DFT results

Calculations on HfTaV2S8 (P2/m, No. 10) with DFT-r2SCAN yield a spin polarisation near the Fermi level of 74.46 % and a maximum local spin moment of 1.442 Bohr magnetons.